{"compound": "sinoite (Si2ON2)", "system": "C_N center", "method": "HSE06", "transition level above valence band (+1/0) [eV]": 0.14, "transition level below conduction band (+1/0) [eV]": 6.45, "transition level above valence band (0/-1) [eV]": 2.69, "transition level below conduction band (0/-1) [eV]": 3.89}
{"compound": "trigonal ZnMgSrF6", "space_group": "P-31c", "system": "O_F center", "method": "HSE06", "transition level above valence band (+1/0) [eV]": 0.75, "transition level below conduction band (+1/0) [eV]": 7.11, "transition level above valence band (0/-1) [eV]": 4.02, "transition level below conduction band (0/-1) [eV]": 3.84}